At the r2SCAN+U level, FeRuCl6 [P312] shows a mean atomic volume of 24.4 Å³ per atom.